DFT results

1. bare W(110), tetrakis(dimethylamido)hafnium adsorbed on a full inhibitor layer of iodoethane (bound by EtI → C2H4* + I* + ½ H2; 2.7 per nm²), less one molecule per cell,, 1.48 nm² cell: optB88-vdW//r2SCAN+rVV10 (remark: not checked against measurements; the reference layer relaxed to a lower form) molecular adsorption energy, E(surface + molecule) − E(surface) − E(molecule) -1.11 eV
2. non-crystalline Al2O3 with 7.2 surface OH groups per square nanometer, bis(tert-butylimido)bis(dimethylamido)molybdenum adsorbed on a full inhibitor layer of butylphosphonic acid (bound by BuPO3H2 + OH* → PC4H10O3* + H2O; 5.4 per nm²), 1.11 nm² cell: rev-vdW-DF2//r2SCAN+rVV10 (remark: not checked against measurements; crowded by its periodic images; one patch of a glass that a learned potential made; the reference layer relaxed to a lower form; the slab has a lower form) molecular adsorption energy, E(surface + molecule) − E(surface) − E(molecule) -0.72 eV
3. methylated a-SiO2 representing SiOCH, with surface densities of 2.8 nm⁻² for Si-CH3 and 1.4 nm⁻² for OH, tricarbonyl(trimethylenemethane)ruthenium adsorbed on a full inhibitor layer of pivalic acid (bound by tBuCOOH + OH* → C5H9O2* + H2O; 0.7 per nm²), 1.45 nm² cell: optB88-vdW//r2SCAN+rVV10 (remark: not checked against measurements; one patch of a glass that a learned potential made; the slab may have a lower form) molecular adsorption energy, E(surface + molecule) − E(surface) − E(molecule) -0.76 eV
4. Si(100)-(2×1), with one OH and one H on each dimer, and every OH on the same side of the row, bis(ethylcyclopentadienyl)ruthenium adsorbed on a full inhibitor layer of (dimethylamino)trimethylsilane (bound by SiMe3(NMe2) + H* → SiC3H9* + C2H7N; 3.4 per nm²), 1.18 nm² cell: optB88-vdW//r2SCAN+rVV10 (remark: not checked against measurements; crowded by its periodic images) molecular adsorption energy, E(surface + molecule) − E(surface) − E(molecule) -0.89 eV
5. amorphous Si3N4 with 4.3×10¹⁴ cm⁻² NH2 and 4.3×10¹⁴ cm⁻² NH, MoO2Cl2 adsorbed on a full inhibitor layer of benzenethiol (bound by PhSH + NH2* → C6H5S* + NH3; 3.4 per nm²), 1.16 nm² cell: r2SCAN+rVV10 (remark: not checked against measurements; one patch of a glass that a learned potential made; the slab has a lower form) molecular adsorption energy, E(surface + molecule) − E(surface) − E(molecule) -0.62 eV
6. TiN(111), with a full layer of O in the places of the next N, and H on one O in three, trimethylaluminium adsorbed, 0.93 nm² cell: rev-vdW-DF2//r2SCAN+rVV10 (remark: not checked against measurements) molecular adsorption energy, E(surface + molecule) − E(surface) − E(molecule) -1.46 eV
7. non-crystalline TiO2 with 4.1 surface OH groups per square nanometer, bis(ethylbenzene)molybdenum adsorbed, 1.46 nm² cell: HSE06-D3(BJ)//r2SCAN+rVV10 (remark: not checked against measurements; an electron probably moves on adsorption; one patch of a glass that a learned potential made; the adsorbed molecule is an ion) molecular adsorption energy, E(surface + molecule) − E(surface) − E(molecule) -2.05 eV
8. amorphous MoO3 surface bearing 4.1 OH groups per square nanometer, a model of the native oxide on Mo metal, trimethoxy(propyl)silane adsorbed, 1.46 nm² cell: rev-vdW-DF2//r2SCAN+rVV10 (remark: not checked against measurements; one patch of a glass that a learned potential made) molecular adsorption energy, E(surface + molecule) − E(surface) − E(molecule) -0.98 eV
9. amorphous WO3 slab with a surface OH density of 4.1 per nm², modeling the native oxide on tungsten, RuO4 adsorbed, 1.46 nm² cell: ωB97M-V//r2SCAN+rVV10 (remark: not checked against measurements; one patch of a glass that a learned potential made) molecular adsorption energy, E(surface + molecule) − E(surface) − E(molecule) -0.65 eV
10. bare Cu(111), H2 adsorbed on a full inhibitor layer of 3-hexyne (bound by hexyne → C6H9* + ½ H2; 2.7 per nm²), 1.48 nm² cell: RPBE//r2SCAN+rVV10 (remark: r2SCAN+rVV10 missed its lab check on layers' densities and losses) molecular adsorption energy, E(surface + molecule) − E(surface) − E(molecule) 0.16 eV
11. clean C54-TiSi2(001), HfCl4 adsorbed on a full inhibitor layer of aniline (bound by aniline → C6H6N* + H*; 4.5 per nm²), less one molecule per cell,, 1.57 nm² cell: rev-vdW-DF2//r2SCAN+rVV10 (remark: not checked against measurements; the slab has a lower form) molecular adsorption energy, E(surface + molecule) − E(surface) − E(molecule) -0.65 eV
12. bare Ru(0001), (cyclopentadienyl)trimethoxohafnium adsorbed, 1.01 nm² cell: rev-vdW-DF2//r2SCAN+rVV10 (remark: this method missed its lab check on desorption) molecular adsorption energy, E(surface + molecule) − E(surface) − E(molecule) -2.38 eV
13. clean (110) facet of Mo, HfCl4 adsorbed, 1.12 nm² cell: r2SCAN+rVV10 molecular adsorption energy, E(surface + molecule) − E(surface) − E(molecule) -3.23 eV
14. non-crystalline HfO2 with 6.7 surface OH groups per square nanometer, CF3C2H4SH adsorbed, 1.19 nm² cell: rev-vdW-DF2//r2SCAN+rVV10 (remark: not checked against measurements; one patch of a glass that a learned potential made) molecular adsorption energy, E(surface + molecule) − E(surface) − E(molecule) -0.91 eV